Relaxed structures from a DFT study of these cases:
- the etch step (*O)(*Si)(*SiCl)SiCl + Cl(g) → (*O)(*SiCl)SiCl2 + *Si• (Cl• breaking the Si-Si back bond; O inserted in one of its back bonds) on Si(100)-(2×1), with one Cl on each dimer atom
- the etch step Cl(g) → Cl (on its neighbour Si), with none of the surface's bonds parted (the first reaction of Cl• near the Si-Si back bond of (*O)(*Si)(*SiCl)SiCl; O inserted in one of its back bonds) on Si(100)-(2×1), with one Cl on each dimer atom

They can include metastable forms and reference structures, such as a clean host or a free molecule. Learned potentials proposed many of the starting structures, and made any amorphous part.

A slab (Cl8H16OSi56), relaxed in r2SCAN+rVV10 with the first 32 atoms held:
81
Lattice="10.8715 0 0 0 10.8715 0 0 0 27.5" pbc="T T F"
H 0.805 0.805 6.004
H 6.24 0.804 6
H 1.913 1.913 6.004
H 7.35 1.914 6
H 3.523 3.523 6.004
H 8.958 3.522 6
H 4.63 4.63 6.004
H 10.068 4.632 6
H 0.804 6.24 6
H 6.241 6.241 6.004
H 1.914 7.35 6
H 7.348 7.348 6.004
H 3.522 8.958 6
H 8.959 8.959 6.004
H 4.632 10.068 6
H 10.066 10.066 6.004
Si 0 0 6.927
Si 5.436 0 6.927
Si 2.718 2.718 6.927
Si 8.154 2.718 6.927
Si 0 5.436 6.927
Si 5.436 5.436 6.927
Si 2.718 8.154 6.927
Si 8.154 8.154 6.927
Si 4.077 1.359 8.286
Si 9.513 1.359 8.286
Si 1.359 4.077 8.286
Si 6.795 4.077 8.286
Si 4.077 6.795 8.286
Si 9.513 6.795 8.286
Si 1.359 9.513 8.286
Si 6.795 9.513 8.286
Si 8.13 0.023 9.643
Si 5.45 2.705 9.646
Si 10.855 2.734 9.636
Si 8.163 5.418 9.632
Si 2.7 5.456 9.644
Si 0.034 8.123 9.64
Si 5.413 8.177 9.646
Si 2.739 10.851 9.654
Si 1.369 1.377 10.938
Si 4.085 4.097 10.94
Si 6.795 6.798 10.925
Si 9.527 9.511 10.903
Si 9.488 4.059 11.038
Si 6.778 1.358 11.072
Si 1.365 6.78 11.085
Si 4.074 9.504 11.093
Si 8.166 8.165 12.227
Si 0.015 10.859 12.232
Si 2.716 2.761 12.273
Si 5.454 5.445 12.272
Si 10.823 5.417 12.423
Si 5.419 0.017 12.486
Si 8.151 2.705 12.458
Si 2.734 8.124 12.501
Si 9.529 1.226 13.693
Si 3.998 1.458 13.749
Si 1.243 3.928 13.702
Si 6.766 4.143 13.729
Si 9.452 6.856 13.699
Si 6.884 9.47 13.697
Si 1.312 9.571 13.715
Si 4.222 6.765 13.78
Si 2.197 0.5 14.944
Si 0.408 2.119 14.918
O 1.989 4.769 14.909
Si 7.676 5.952 14.942
Si 6.016 7.708 14.933
Si 10.397 8.628 14.915
Si 8.673 10.319 14.937
Si 5.028 3.187 14.989
Si 3.549 5.072 15.272
Cl 5.669 2.495 16.821
Cl 10.843 2.733 16.832
Cl 0.058 8.091 16.83
Cl 5.576 8.346 16.84
Cl 2.682 0.023 16.886
Cl 8.158 5.464 16.882
Cl 8.27 10.825 16.888
Cl 3.602 5.556 17.251

A slab (Cl9H16OSi56), relaxed in r2SCAN+rVV10 with the first 32 atoms held:
82
Lattice="10.8715 0 0 0 10.8715 0 0 0 27.5" pbc="T T F"
H 0.805 0.805 6.004
H 6.24 0.804 6
H 1.913 1.913 6.004
H 7.35 1.914 6
H 3.523 3.523 6.004
H 8.958 3.522 6
H 4.63 4.63 6.004
H 10.068 4.632 6
H 0.804 6.24 6
H 6.241 6.241 6.004
H 1.914 7.35 6
H 7.348 7.348 6.004
H 3.522 8.958 6
H 8.959 8.959 6.004
H 4.632 10.068 6
H 10.066 10.066 6.004
Si 0 0 6.927
Si 5.436 0 6.927
Si 2.718 2.718 6.927
Si 8.154 2.718 6.927
Si 0 5.436 6.927
Si 5.436 5.436 6.927
Si 2.718 8.154 6.927
Si 8.154 8.154 6.927
Si 4.077 1.359 8.286
Si 9.513 1.359 8.286
Si 1.359 4.077 8.286
Si 6.795 4.077 8.286
Si 4.077 6.795 8.286
Si 9.513 6.795 8.286
Si 1.359 9.513 8.286
Si 6.795 9.513 8.286
Si 8.135 0.016 9.641
Si 10.858 2.733 9.633
Si 8.156 5.418 9.649
Si 2.703 5.452 9.635
Si 0.033 8.123 9.64
Si 5.42 8.171 9.637
Si 2.74 10.851 9.645
Si 5.454 2.707 9.65
Si 1.365 1.365 10.936
Si 9.528 9.506 10.918
Si 4.085 4.113 10.958
Si 9.513 4.074 11.046
Si 6.764 6.8 10.965
Si 6.777 1.346 11.072
Si 1.383 6.782 11.079
Si 4.08 9.495 11.069
Si 8.168 8.156 12.245
Si 0.026 10.846 12.243
Si 2.724 2.741 12.257
Si 5.396 5.473 12.328
Si 8.162 2.706 12.419
Si 10.868 5.424 12.443
Si 2.754 8.127 12.475
Si 5.423 10.85 12.477
Si 9.53 1.241 13.676
Si 3.995 1.413 13.716
Si 1.292 3.915 13.712
Si 6.764 4.142 13.695
Si 9.475 6.85 13.701
Si 6.883 9.452 13.723
Si 1.322 9.546 13.76
Si 4.092 6.912 14.148
Si 0.404 2.128 14.911
O 2.108 4.662 14.934
Si 7.725 5.899 14.932
Si 10.357 8.646 14.936
Si 8.666 10.349 14.923
Si 2.187 0.512 14.952
Si 5.118 3.061 14.951
Si 6.116 7.675 15.022
Si 3.665 4.902 15.363
Cl 2.802 7.842 15.692
Cl 5.832 2.293 16.715
Cl 10.843 2.747 16.821
Cl 8.22 5.319 16.839
Cl 8.334 0.001 16.88
Cl 2.675 0.179 16.921
Cl 10.65 8.174 16.915
Cl 5.929 8.224 16.996
Cl 3.757 5.131 17.388

A slab (Cl9H16OSi56, net moment 1 μB), relaxed in r2SCAN+rVV10 with the first 32 atoms held:
82
Lattice="10.8715 0 0 0 10.8715 0 0 0 27.5" pbc="T T F"
H 0.805 0.805 6.004
H 6.24 0.804 6
H 1.913 1.913 6.004
H 7.35 1.914 6
H 3.523 3.523 6.004
H 8.958 3.522 6
H 4.63 4.63 6.004
H 10.068 4.632 6
H 0.804 6.24 6
H 6.241 6.241 6.004
H 1.914 7.35 6
H 7.348 7.348 6.004
H 3.522 8.958 6
H 8.959 8.959 6.004
H 4.632 10.068 6
H 10.066 10.066 6.004
Si 0 0 6.927
Si 5.436 0 6.927
Si 2.718 2.718 6.927
Si 8.154 2.718 6.927
Si 0 5.436 6.927
Si 5.436 5.436 6.927
Si 2.718 8.154 6.927
Si 8.154 8.154 6.927
Si 4.077 1.359 8.286
Si 9.513 1.359 8.286
Si 1.359 4.077 8.286
Si 6.795 4.077 8.286
Si 4.077 6.795 8.286
Si 9.513 6.795 8.286
Si 1.359 9.513 8.286
Si 6.795 9.513 8.286
Si 8.132 0.023 9.644
Si 5.45 2.705 9.647
Si 10.854 2.734 9.637
Si 8.162 5.418 9.632
Si 2.7 5.456 9.645
Si 0.035 8.123 9.642
Si 5.412 8.177 9.646
Si 2.739 10.851 9.655
Si 1.369 1.378 10.938
Si 4.087 4.098 10.94
Si 6.795 6.799 10.924
Si 9.53 9.512 10.905
Si 9.488 4.06 11.039
Si 6.78 1.359 11.071
Si 1.365 6.781 11.088
Si 4.073 9.503 11.092
Si 8.166 8.165 12.227
Si 0.017 10.861 12.237
Si 2.715 2.761 12.274
Si 5.454 5.447 12.273
Si 10.821 5.418 12.427
Si 5.421 0.014 12.485
Si 8.15 2.707 12.46
Si 2.736 8.124 12.506
Si 9.525 1.226 13.694
Si 4.006 1.461 13.744
Si 1.243 3.928 13.707
Si 6.766 4.147 13.729
Si 9.45 6.859 13.699
Si 6.884 9.469 13.696
Si 1.31 9.568 13.721
Si 4.224 6.764 13.782
Si 2.196 0.51 14.942
Si 0.399 2.122 14.924
O 1.99 4.771 14.91
Si 7.674 5.956 14.948
Si 6.014 7.713 14.939
Si 10.39 8.631 14.923
Si 8.667 10.322 14.939
Si 5.028 3.191 14.995
Si 3.548 5.076 15.283
Cl 5.679 2.499 16.819
Cl 10.84 2.728 16.837
Cl 0.059 8.115 16.831
Cl 5.555 8.357 16.831
Cl 2.74 0.122 16.896
Cl 8.162 5.465 16.882
Cl 8.261 10.826 16.886
Cl 3.604 5.569 17.252
Cl 2.743 8.979 18.994

A slab (Cl9H16OSi56, net moment 1 μB), relaxed in r2SCAN+rVV10 with the first 32 atoms held:
82
Lattice="10.8715 0 0 0 10.8715 0 0 0 27.5" pbc="T T F"
H 0.805 0.805 6.004
H 6.24 0.804 6
H 1.913 1.913 6.004
H 7.35 1.914 6
H 3.523 3.523 6.004
H 8.958 3.522 6
H 4.63 4.63 6.004
H 10.068 4.632 6
H 0.804 6.24 6
H 6.241 6.241 6.004
H 1.914 7.35 6
H 7.348 7.348 6.004
H 3.522 8.958 6
H 8.959 8.959 6.004
H 4.632 10.068 6
H 10.066 10.066 6.004
Si 0 0 6.927
Si 5.436 0 6.927
Si 2.718 2.718 6.927
Si 8.154 2.718 6.927
Si 0 5.436 6.927
Si 5.436 5.436 6.927
Si 2.718 8.154 6.927
Si 8.154 8.154 6.927
Si 4.077 1.359 8.286
Si 9.513 1.359 8.286
Si 1.359 4.077 8.286
Si 6.795 4.077 8.286
Si 4.077 6.795 8.286
Si 9.513 6.795 8.286
Si 1.359 9.513 8.286
Si 6.795 9.513 8.286
Si 8.121 0.027 9.641
Si 5.445 2.708 9.648
Si 10.857 2.736 9.643
Si 8.182 5.408 9.65
Si 2.695 5.453 9.648
Si 0.031 8.117 9.633
Si 5.42 8.167 9.637
Si 2.736 10.867 9.639
Si 1.365 1.374 10.943
Si 4.064 4.079 10.95
Si 6.784 6.778 10.928
Si 9.51 9.495 10.883
Si 4.09 9.528 11.044
Si 6.778 1.372 11.078
Si 9.527 4.062 11.085
Si 1.357 6.78 11.086
Si 8.163 8.144 12.215
Si 10.852 10.856 12.199
Si 2.721 2.73 12.306
Si 5.405 5.446 12.282
Si 2.722 8.188 12.424
Si 8.14 2.724 12.476
Si 0.015 5.406 12.505
Si 5.43 10.87 12.473
Si 9.537 1.231 13.678
Si 6.724 4.164 13.74
Si 9.427 6.829 13.698
Si 4.208 6.887 13.667
Si 6.908 9.469 13.685
Si 1.287 9.579 13.663
Si 3.991 1.386 13.764
Si 1.369 3.941 13.813
Si 0.382 2.138 14.945
Si 5.972 7.746 14.928
Si 10.417 8.585 14.87
Si 8.726 10.292 14.941
Si 2.158 0.455 14.969
Si 5.169 2.98 15.037
O 2.314 4.694 14.968
Si 7.62 5.977 14.962
Si 3.457 4.242 16.046
Cl 6.184 2.047 16.571
Cl 10.406 2.725 16.733
Cl 0.105 7.974 16.757
Cl 5.632 8.579 16.784
Cl 2.629 10.577 16.827
Cl 8.059 5.527 16.922
Cl 8.486 10.609 16.96
Cl 4.034 5.886 17.086
Cl 2.722 2.991 17.479

A slab (Cl8H16OSi56), relaxed in r2SCAN+rVV10 with the first 32 atoms held:
81
Lattice="10.8715 0 0 0 10.8715 0 0 0 25" pbc="T T F"
H 0.805 0.805 6.004
H 6.24 0.804 6
H 1.913 1.913 6.004
H 7.35 1.914 6
H 3.523 3.523 6.004
H 8.958 3.522 6
H 4.63 4.63 6.004
H 10.068 4.632 6
H 0.804 6.24 6
H 6.241 6.241 6.004
H 1.914 7.35 6
H 7.348 7.348 6.004
H 3.522 8.958 6
H 8.959 8.959 6.004
H 4.632 10.068 6
H 10.066 10.066 6.004
Si 0 0 6.927
Si 5.436 0 6.927
Si 2.718 2.718 6.927
Si 8.154 2.718 6.927
Si 0 5.436 6.927
Si 5.436 5.436 6.927
Si 2.718 8.154 6.927
Si 8.154 8.154 6.927
Si 4.077 1.359 8.286
Si 9.513 1.359 8.286
Si 1.359 4.077 8.286
Si 6.795 4.077 8.286
Si 4.077 6.795 8.286
Si 9.513 6.795 8.286
Si 1.359 9.513 8.286
Si 6.795 9.513 8.286
Si 8.13 0.023 9.643
Si 5.45 2.705 9.646
Si 10.855 2.734 9.636
Si 8.163 5.418 9.632
Si 2.7 5.456 9.644
Si 0.034 8.123 9.64
Si 5.413 8.177 9.646
Si 2.739 10.851 9.654
Si 1.369 1.377 10.938
Si 4.085 4.097 10.94
Si 6.795 6.798 10.925
Si 9.527 9.511 10.903
Si 9.488 4.059 11.038
Si 6.778 1.358 11.072
Si 1.365 6.78 11.085
Si 4.074 9.504 11.093
Si 8.166 8.165 12.227
Si 0.015 10.859 12.232
Si 2.716 2.761 12.273
Si 5.454 5.445 12.272
Si 10.823 5.417 12.423
Si 5.419 0.017 12.486
Si 8.151 2.705 12.458
Si 2.734 8.124 12.501
Si 9.529 1.226 13.693
Si 3.998 1.458 13.749
Si 1.243 3.928 13.702
Si 6.766 4.143 13.729
Si 9.452 6.856 13.699
Si 6.884 9.47 13.698
Si 1.312 9.571 13.715
Si 4.222 6.765 13.78
Si 2.197 0.5 14.944
Si 0.408 2.119 14.918
O 1.989 4.769 14.909
Si 7.676 5.952 14.942
Si 6.016 7.708 14.933
Si 10.397 8.628 14.915
Si 8.673 10.319 14.937
Si 5.028 3.187 14.989
Si 3.549 5.072 15.272
Cl 5.669 2.495 16.821
Cl 10.843 2.733 16.832
Cl 0.058 8.09 16.83
Cl 5.576 8.346 16.84
Cl 2.682 0.023 16.886
Cl 8.158 5.464 16.882
Cl 8.27 10.825 16.888
Cl 3.602 5.556 17.251

A slab (Cl9H16OSi56, net moment 1 μB), relaxed in r2SCAN+rVV10 with the first 32 atoms held:
82
Lattice="10.8715 0 0 0 10.8715 0 0 0 25" pbc="T T F"
H 0.805 0.805 6.004
H 6.24 0.804 6
H 1.913 1.913 6.004
H 7.35 1.914 6
H 3.523 3.523 6.004
H 8.958 3.522 6
H 4.63 4.63 6.004
H 10.068 4.632 6
H 0.804 6.24 6
H 6.241 6.241 6.004
H 1.914 7.35 6
H 7.348 7.348 6.004
H 3.522 8.958 6
H 8.959 8.959 6.004
H 4.632 10.068 6
H 10.066 10.066 6.004
Si 0 0 6.927
Si 5.436 0 6.927
Si 2.718 2.718 6.927
Si 8.154 2.718 6.927
Si 0 5.436 6.927
Si 5.436 5.436 6.927
Si 2.718 8.154 6.927
Si 8.154 8.154 6.927
Si 4.077 1.359 8.286
Si 9.513 1.359 8.286
Si 1.359 4.077 8.286
Si 6.795 4.077 8.286
Si 4.077 6.795 8.286
Si 9.513 6.795 8.286
Si 1.359 9.513 8.286
Si 6.795 9.513 8.286
Si 8.135 0.022 9.648
Si 5.447 2.705 9.64
Si 10.855 2.728 9.642
Si 8.166 5.42 9.626
Si 2.696 5.467 9.645
Si 0.037 8.123 9.637
Si 5.402 8.18 9.648
Si 2.74 10.848 9.65
Si 4.086 4.105 10.928
Si 6.793 6.8 10.912
Si 9.537 9.494 10.92
Si 1.388 1.369 10.954
Si 9.498 4.071 11.036
Si 6.767 1.348 11.065
Si 1.367 6.803 11.094
Si 4.05 9.501 11.1
Si 10.859 0.015 12.229
Si 8.148 8.16 12.23
Si 2.721 2.781 12.269
Si 5.458 5.447 12.254
Si 8.146 2.709 12.418
Si 10.83 5.443 12.423
Si 5.396 0.009 12.478
Si 2.723 8.133 12.541
Si 9.51 1.243 13.671
Si 3.983 1.458 13.734
Si 1.252 3.958 13.696
Si 6.763 4.128 13.688
Si 9.442 6.862 13.696
Si 6.849 9.462 13.692
Si 4.24 6.747 13.789
Si 1.588 9.276 14.344
Si 0.361 2.171 14.889
O 2.013 4.753 14.924
Si 7.685 5.907 14.916
Si 6.051 7.671 14.946
Si 8.613 10.37 14.908
Si 2.177 0.612 15.01
Si 5.048 3.161 14.962
Si 10.264 8.642 14.994
Si 3.583 5.037 15.269
Cl 2.586 8.262 15.922
Cl 8.208 0.072 16.835
Cl 5.744 2.477 16.772
Cl 10.74 2.813 16.777
Cl 8.118 5.339 16.842
Cl 5.794 8.24 16.905
Cl 2.687 0.572 17.008
Cl 10.321 8.108 16.984
Cl 3.714 5.427 17.266

A slab (Cl9H16OSi56, net moment 1 μB), relaxed in r2SCAN+rVV10 with the first 32 atoms held:
82
Lattice="10.8715 0 0 0 10.8715 0 0 0 25" pbc="T T F"
H 0.805 0.805 6.004
H 6.24 0.804 6
H 1.913 1.913 6.004
H 7.35 1.914 6
H 3.523 3.523 6.004
H 8.958 3.522 6
H 4.63 4.63 6.004
H 10.068 4.632 6
H 0.804 6.24 6
H 6.241 6.241 6.004
H 1.914 7.35 6
H 7.348 7.348 6.004
H 3.522 8.958 6
H 8.959 8.959 6.004
H 4.632 10.068 6
H 10.066 10.066 6.004
Si 0 0 6.927
Si 5.436 0 6.927
Si 2.718 2.718 6.927
Si 8.154 2.718 6.927
Si 0 5.436 6.927
Si 5.436 5.436 6.927
Si 2.718 8.154 6.927
Si 8.154 8.154 6.927
Si 4.077 1.359 8.286
Si 9.513 1.359 8.286
Si 1.359 4.077 8.286
Si 6.795 4.077 8.286
Si 4.077 6.795 8.286
Si 9.513 6.795 8.286
Si 1.359 9.513 8.286
Si 6.795 9.513 8.286
Si 8.13 0.022 9.643
Si 5.449 2.706 9.648
Si 10.855 2.734 9.637
Si 8.164 5.417 9.632
Si 2.7 5.457 9.645
Si 0.034 8.123 9.643
Si 5.413 8.177 9.646
Si 2.739 10.851 9.654
Si 1.37 1.378 10.938
Si 4.086 4.099 10.941
Si 6.798 6.799 10.923
Si 9.527 9.513 10.905
Si 9.489 4.059 11.039
Si 6.78 1.358 11.072
Si 1.365 6.78 11.088
Si 4.074 9.503 11.091
Si 8.165 8.162 12.232
Si 0.016 10.859 12.232
Si 2.717 2.761 12.272
Si 5.459 5.447 12.272
Si 10.822 5.417 12.428
Si 5.418 0.016 12.487
Si 8.153 2.704 12.46
Si 2.735 8.127 12.503
Si 9.533 1.226 13.694
Si 3.997 1.456 13.745
Si 1.245 3.927 13.704
Si 6.767 4.142 13.727
Si 9.452 6.858 13.705
Si 6.887 9.477 13.701
Si 1.311 9.573 13.716
Si 4.225 6.767 13.777
Si 2.2 0.499 14.949
Si 0.411 2.118 14.925
O 1.995 4.775 14.902
Si 6.021 7.703 14.941
Si 10.403 8.627 14.926
Si 8.678 10.32 14.946
Si 5.03 3.182 14.985
Si 7.679 5.943 14.951
Si 3.557 5.068 15.27
Cl 5.675 2.497 16.813
Cl 10.847 2.733 16.835
Cl 0.08 8.094 16.831
Cl 5.619 8.404 16.845
Cl 2.701 0.009 16.874
Cl 8.169 5.456 16.884
Cl 8.276 10.833 16.89
Cl 3.635 5.569 17.235
Cl 3.805 8.435 19.173

A slab (Cl9H16OSi56, net moment 1 μB), relaxed in r2SCAN+rVV10 with the first 32 atoms held:
82
Lattice="10.8715 0 0 0 10.8715 0 0 0 25" pbc="T T F"
H 0.805 0.805 6.004
H 6.24 0.804 6
H 1.913 1.913 6.004
H 7.35 1.914 6
H 3.523 3.523 6.004
H 8.958 3.522 6
H 4.63 4.63 6.004
H 10.068 4.632 6
H 0.804 6.24 6
H 6.241 6.241 6.004
H 1.914 7.35 6
H 7.348 7.348 6.004
H 3.522 8.958 6
H 8.959 8.959 6.004
H 4.632 10.068 6
H 10.066 10.066 6.004
Si 0 0 6.927
Si 5.436 0 6.927
Si 2.718 2.718 6.927
Si 8.154 2.718 6.927
Si 0 5.436 6.927
Si 5.436 5.436 6.927
Si 2.718 8.154 6.927
Si 8.154 8.154 6.927
Si 4.077 1.359 8.286
Si 9.513 1.359 8.286
Si 1.359 4.077 8.286
Si 6.795 4.077 8.286
Si 4.077 6.795 8.286
Si 9.513 6.795 8.286
Si 1.359 9.513 8.286
Si 6.795 9.513 8.286
Si 8.131 0.022 9.642
Si 5.45 2.705 9.646
Si 10.856 2.733 9.635
Si 8.164 5.417 9.632
Si 2.701 5.456 9.643
Si 0.034 8.123 9.641
Si 5.412 8.177 9.645
Si 2.739 10.851 9.655
Si 1.368 1.377 10.939
Si 4.084 4.095 10.94
Si 6.794 6.799 10.923
Si 9.527 9.512 10.904
Si 9.491 4.059 11.039
Si 6.779 1.358 11.072
Si 1.366 6.779 11.086
Si 4.074 9.503 11.094
Si 8.164 8.165 12.226
Si 0.014 10.859 12.233
Si 2.713 2.762 12.274
Si 5.454 5.443 12.269
Si 10.826 5.417 12.427
Si 5.421 0.015 12.486
Si 8.157 2.702 12.456
Si 2.732 8.125 12.504
Si 9.532 1.226 13.698
Si 3.991 1.453 13.746
Si 1.244 3.928 13.711
Si 6.775 4.148 13.721
Si 9.453 6.859 13.694
Si 6.886 9.471 13.699
Si 1.309 9.572 13.717
Si 4.233 6.772 13.778
Si 0.411 2.118 14.928
O 2.005 4.768 14.915
Si 7.684 5.951 14.943
Si 6.026 7.708 14.94
Si 10.395 8.627 14.917
Si 8.675 10.319 14.939
Si 2.198 0.494 14.955
Si 5.052 3.167 14.979
Si 3.567 5.065 15.258
Cl 5.703 2.454 16.794
Cl 10.846 2.731 16.84
Cl 0.057 8.084 16.819
Cl 5.569 8.316 16.844
Cl 8.163 5.453 16.877
Cl 8.273 10.81 16.892
Cl 2.689 10.869 16.884
Cl 3.697 5.443 17.27
Cl 2.776 7.517 18.926

A slab (Cl9H16OSi56, net moment 1 μB), relaxed in r2SCAN+rVV10 with the first 32 atoms held:
82
Lattice="10.8715 0 0 0 10.8715 0 0 0 27.5" pbc="T T F"
H 0.805 0.805 6.004
H 6.24 0.804 6
H 1.913 1.913 6.004
H 7.35 1.914 6
H 3.523 3.523 6.004
H 8.958 3.522 6
H 4.63 4.63 6.004
H 10.068 4.632 6
H 0.804 6.24 6
H 6.241 6.241 6.004
H 1.914 7.35 6
H 7.348 7.348 6.004
H 3.522 8.958 6
H 8.959 8.959 6.004
H 4.632 10.068 6
H 10.066 10.066 6.004
Si 0 0 6.927
Si 5.436 0 6.927
Si 2.718 2.718 6.927
Si 8.154 2.718 6.927
Si 0 5.436 6.927
Si 5.436 5.436 6.927
Si 2.718 8.154 6.927
Si 8.154 8.154 6.927
Si 4.077 1.359 8.286
Si 9.513 1.359 8.286
Si 1.359 4.077 8.286
Si 6.795 4.077 8.286
Si 4.077 6.795 8.286
Si 9.513 6.795 8.286
Si 1.359 9.513 8.286
Si 6.795 9.513 8.286
Si 8.122 0.027 9.641
Si 5.445 2.708 9.648
Si 10.857 2.736 9.643
Si 8.182 5.408 9.65
Si 2.695 5.453 9.648
Si 0.031 8.117 9.634
Si 5.42 8.168 9.638
Si 2.736 10.866 9.639
Si 1.366 1.375 10.943
Si 4.065 4.08 10.949
Si 6.784 6.779 10.928
Si 9.51 9.495 10.883
Si 4.089 9.527 11.045
Si 6.778 1.371 11.078
Si 9.527 4.061 11.084
Si 1.358 6.78 11.086
Si 8.163 8.144 12.216
Si 10.853 10.855 12.199
Si 2.721 2.731 12.305
Si 5.405 5.448 12.283
Si 2.724 8.185 12.425
Si 8.14 2.723 12.476
Si 0.015 5.405 12.504
Si 5.429 10.87 12.474
Si 9.535 1.229 13.678
Si 6.724 4.164 13.738
Si 9.428 6.828 13.698
Si 4.204 6.882 13.673
Si 6.906 9.467 13.686
Si 1.287 9.578 13.662
Si 3.991 1.388 13.764
Si 1.369 3.938 13.812
Si 0.381 2.136 14.944
Si 5.972 7.741 14.929
Si 10.416 8.584 14.871
Si 8.724 10.29 14.94
Si 2.158 0.453 14.968
Si 5.168 2.983 15.037
O 2.308 4.69 14.971
Si 7.621 5.975 14.961
Si 3.453 4.242 16.048
Cl 6.185 2.052 16.571
Cl 10.407 2.73 16.73
Cl 0.103 7.977 16.759
Cl 5.641 8.567 16.789
Cl 2.639 10.567 16.82
Cl 8.058 5.525 16.921
Cl 8.486 10.613 16.958
Cl 4.016 5.886 17.095
Cl 2.726 2.979 17.476
